Simulation summary

With r²SCAN+rVV10, we obtain for the reaction S-S + NH3 → S-NH2 + H-S of one molecule with one S-S bond in a-GeS2 (at one 2.06 Å bond picked as typical, with the attacked S bonded to 1 S and 1 Ge, and the leaving S to 1 S and 1 Ge at an angle of 94° to the bond, with the molecule beside it, before it reacts) (remark: a learned potential made the glass; other bonds change too) an interatomic distance between the attacked and leaving sulfur atoms of 2.05 Å, a S–N distance (attacked atom to the molecule's N) of 3.06 Å, a d(N_molecule–H_transferred) of 1.02 Å and a separation between the departing sulfur and the hydrogen being transferred of 2.54 Å.